At the harmonic transition-state theory on RPBE//rev-vdW-DF2 level, the bond-breaking step CH3CH(CH3)OH* → CH3C(CH3)OH* + hydrogen adatom on molybdenum (110) with a preadsorbed N(CH3)2 density of 4.5 nm⁻² (1.12 nm² cell) (remark: the layer rearranges into a higher form than its reference, and a lower one may exist; may be too fast, as any rise to the separated fragments isn't counted) shows a log10 of the reaction probability per collision from the gas (300 °C, if the layer doesn't block it) of -33.1.

At the harmonic transition-state theory on optB88-vdW//rev-vdW-DF2 level, HCHO* → CH2* + O* on EtCp-precovered Ir(111) (1.9 EtCp/nm²) (1.61 nm² cell) (remark: the same calculation in rev-vdW-DF2 missed its lab check on clean surfaces' barriers; any barrier to entering the layer is left out) shows a log10 of the reaction probability per collision from the gas (300 °C, if the layer doesn't block it) of -4.1.

At the harmonic transition-state theory on optB88-vdW//rev-vdW-DF2 level, the reaction Ru(cod)(CO)3* → Ru(CO)3* + cod* on Ru(0001) precovered with 10.1 H per nm² (1.59 nm² cell, cod: 1,5-cyclooctadiene) (remark: the same calculation in rev-vdW-DF2 missed its lab check on clean surfaces' barriers; the search may have missed a lower arrangement of the layer; only an estimate, as no saddle converged; may be too fast, as any rise to the separated fragments isn't counted) shows a log10 of the reaction probability per collision from the gas (300 °C, if the layer doesn't block it) of -0.2.

At the harmonic transition-state theory on rev-vdW-DF2 level, the reaction Ni(EtCp)2* → Ni(cyclo[C(CHCH3)CHCHCHCH])(EtCp)* + H* on Ni/Si-terminated NiSi(111) precovered with 1.3 (EtCp) per nm² (1.54 nm² cell) (remark: this method missed its lab check on clean surfaces' barriers; any barrier to entering the layer is left out) shows a log10 of the reaction probability per collision from the gas (300 °C, if the layer doesn't block it) of 0.0.

At the harmonic transition-state theory on rev-vdW-DF2 level, HCHO* dissociation to HCO* and H* on the Rh(111) surface at a Cp precoverage of 1.9 nm⁻² (1.57 nm² cell) (remark: this method missed its lab check on clean surfaces' barriers; any barrier to entering the layer is left out) shows a log10 of the reaction probability per collision from the gas (300 °C, if the layer doesn't block it) of 0.0.

At the harmonic transition-state theory on optB88-vdW//rev-vdW-DF2 level, adsorbed SiH2Cl2 → adsorbed SiHCl2 + adsorbed H on Co/Si-terminated CoSi(100) bearing 2.6 acac ligands per nm² (1.56 nm² cell, acac: acetylacetonate) (remark: the same calculation in rev-vdW-DF2 missed its lab check on clean surfaces' barriers; any barrier to entering the layer is left out) shows a log10 of the reaction probability per collision from the gas (300 °C, if the layer doesn't block it) of -1.8.

According to harmonic transition-state theory on RPBE//rev-vdW-DF2, SiH2I2* → SiHI2* + H* on the Si-terminated tetragonal WSi2(112) surface with 9.6 CO/nm² preadsorbed (1.24 nm² cell) (remark: the layer has a lower arrangement that the search missed; the surface itself rearranges; counts from the reactant's rearranged layer; the search may have missed a lower arrangement of the layer; may include a further rebuilding of the surface; the layer is metastable; only an estimate, as no saddle converged) has a log10 of the reaction probability per collision from the gas (300 °C, if the layer doesn't block it) of -27.0.

At the harmonic transition-state theory on RPBE//rev-vdW-DF2 level, the reaction AlH3(N(CH3)3)* → AlH3* + N(CH3)3* on Al/Ir-terminated IrAl(110) precovered with 3.9 Al per nm² (1.02 nm² cell) (remark: the barrier may be far too high, as the path may not begin at the reactant's lowest pose; only an estimate, as no saddle converged; may be too fast, as any rise to the separated fragments isn't counted) shows a log10 of the reaction probability per collision from the gas (300 °C) of 0.0.